DFT results

bismuth-I / r2SCAN+D4 / crystallographic density D<sub>x</sub>: 9.66 g/cm^3 / density of states at the Fermi level: 0.079 per eV per atom; vs experimental value: density 9747 kg/m³
Rh<sub>3</sub>Pb<sub>2</sub>Sb (space group P6/mmm) / r2SCAN meta-GGA / crystallographic density D<sub>x</sub>: 11.43 g/cm^3 / ΔE vs. competing phases: 134 meV/atom / E<sub>coh</sub>: 4.25 eV/atom / density of states at the Fermi level: 0.40 per eV per atom
Zn<sub>3</sub>Al<sub>2</sub>Se<sub>6</sub> (space group R3) / r2SCAN+rVV10 / crystallographic density D<sub>x</sub>: 4.64 g/cm^3 / ΔE vs. competing phases: 22 meV/atom / E<sub>coh</sub>: 3.51 eV/atom
Ca<sub>3</sub>Ni<sub>8</sub>In<sub>4</sub> (space group P6<sub>3</sub>mc) / DFT (PBEsol) / crystallographic density D<sub>x</sub>: 6.91 g/cm^3 / ΔE vs. competing phases: 2 meV/atom / density of states at the Fermi level: 0.68 per eV per atom
CaMgPb (space group Pnma) / r2SCAN+rVV10 / crystallographic density D<sub>x</sub>: 5.49 g/cm^3 / ΔE vs. competing phases: -85 meV/atom / E<sub>coh</sub>: 2.95 eV/atom / density of states at the Fermi level: 0.05 per eV per atom
zinc tin antimonide (ZnSnSb<sub>2</sub>) (space group I-42d) / r2SCAN+rVV10 / crystallographic density D<sub>x</sub>: 5.72 g/cm^3 / ΔE vs. competing phases: -41 meV/atom / E<sub>coh</sub>: 2.77 eV/atom; vs experimental value: density 5.752 g/cm³ (chalcopyrite, X-ray)
ScAsO<sub>3</sub> (space group R3m) / r2SCAN meta-GGA / crystallographic density D<sub>x</sub>: 3.84 g/cm^3 / ΔE vs. competing phases: 29 meV/atom / E<sub>coh</sub>: 5.62 eV/atom
La<sub>2</sub>CCl (space group R-3m) / r2SCAN meta-GGA / crystallographic density D<sub>x</sub>: 5.70 g/cm^3 / ΔE vs. competing phases: -39 meV/atom / E<sub>coh</sub>: 5.46 eV/atom / density of states at the Fermi level: 0.41 per eV per atom
CaHg2 (space group P6/mmm) / r2SCAN+rVV10 / crystallographic density D<sub>x</sub>: 9.95 g/cm^3 / ΔE vs. competing phases: -36 meV/atom / E<sub>coh</sub>: 1.78 eV/atom / density of states at the Fermi level: 0.42 per eV per atom
CuIn<sub>3</sub>As<sub>2</sub>Se<sub>2</sub> (space group P-4m2) / r2SCAN meta-GGA / crystallographic density D<sub>x</sub>: 5.60 g/cm^3 / ΔE vs. competing phases: 9 meV/atom / E<sub>coh</sub>: 3.20 eV/atom / density of states at the Fermi level: 0.00 per eV per atom
Ag<sub>2</sub>SiS<sub>3</sub> (space group Cmc2<sub>1</sub>) / r2SCAN meta-GGA / crystallographic density D<sub>x</sub>: 4.42 g/cm^3 / ΔE vs. competing phases: 12 meV/atom / E<sub>coh</sub>: 3.67 eV/atom; vs experimental value: Ag2SiS3 (monoclinic, P21/c): density 4.3988 g/cm³ (calculated from X-ray cell)
Zr<sub>5</sub>MoN<sub>6</sub> (space group C2/m) / r2SCAN meta-GGA / crystallographic density D<sub>x</sub>: 7.51 g/cm^3 / ΔE vs. competing phases: 65 meV/atom / E<sub>coh</sub>: 6.90 eV/atom / density of states at the Fermi level: 0.40 per eV per atom
K<sub>2</sub>Hf<sub>3</sub>Se<sub>6</sub> (space group C2/m) / r2SCAN meta-GGA / crystallographic density D<sub>x</sub>: 6.09 g/cm^3 / ΔE vs. competing phases: 5 meV/atom / E<sub>coh</sub>: 4.83 eV/atom / density of states at the Fermi level: 0.35 per eV per atom
Hg<sub>2</sub>SnSiP<sub>4</sub> (space group I-4) / r2SCAN+rVV10 / crystallographic density D<sub>x</sub>: 6.07 g/cm^3 / ΔE vs. competing phases: 28 meV/atom / E<sub>coh</sub>: 3.05 eV/atom
Cs<sub>2</sub>TaNiS<sub>4</sub> (space group C2/c) / r2SCAN+rVV10 / crystallographic density D<sub>x</sub>: 4.41 g/cm^3 / ΔE vs. competing phases: 11 meV/atom / E<sub>coh</sub>: 4.66 eV/atom
Cu<sub>2</sub>HgSiTe<sub>4</sub> (space group I-4) / r2SCAN+rVV10 / crystallographic density D<sub>x</sub>: 6.51 g/cm^3 / ΔE vs. competing phases: 19 meV/atom / E<sub>coh</sub>: 3.09 eV/atom; vs experimental value: Cu2HgSiTe4 (tetragonal, I-42m): density 6.5416 g/cm³ (calculated from X-ray cell)
enargite-type copper thiophosphate / r2SCAN meta-GGA / crystallographic density D<sub>x</sub>: 4.24 g/cm^3 / ΔE vs. competing phases: -64 meV/atom / E<sub>coh</sub>: 3.73 eV/atom
Ba<sub>7</sub>SnW<sub>16</sub>O<sub>48</sub> (space group Cm) / r2SCAN+U / crystallographic density D<sub>x</sub>: 7.08 g/cm^3 / ΔE vs. competing phases: 75 meV/atom
MgCuGa (space group Amm2) / r2SCAN meta-GGA / crystallographic density D<sub>x</sub>: 5.64 g/cm^3 / ΔE vs. competing phases: 47 meV/atom / E<sub>coh</sub>: 2.99 eV/atom / density of states at the Fermi level: 0.26 per eV per atom
VMo<sub>5</sub> (space group Cmmm) / DFT-LDA / crystallographic density D<sub>x</sub>: 10.03 g/cm^3 / ΔE vs. competing phases: -2 meV/atom / density of states at the Fermi level: 0.51 per eV per atom
PrCuGe (space group P6<sub>3</sub>/mmc) / r2SCAN meta-GGA / crystallographic density D<sub>x</sub>: 7.23 g/cm^3 / ΔE vs. competing phases: -57 meV/atom / density of states at the Fermi level: 0.31 per eV per atom
β-germanium monotelluride / rev-vdW-DF2 / crystallographic density D<sub>x</sub>: 6.16 g/cm^3 / ΔE vs. competing phases: 15 meV/atom; vs experimental value: density 6.14 g/cm³ (halite)
VNi<sub>15</sub>Al<sub>4</sub> (space group R-3m) / r2SCAN meta-GGA / crystallographic density D<sub>x</sub>: 7.91 g/cm^3 / ΔE vs. competing phases: 3 meV/atom / E<sub>coh</sub>: 4.83 eV/atom / density of states at the Fermi level: 0.63 per eV per atom
Sr<sub>2</sub>Bi<sub>2</sub>S<sub>5</sub> (space group Pnma) / r2SCAN+rVV10 / crystallographic density D<sub>x</sub>: 5.36 g/cm^3 / ΔE vs. competing phases: 21 meV/atom / E<sub>coh</sub>: 4.06 eV/atom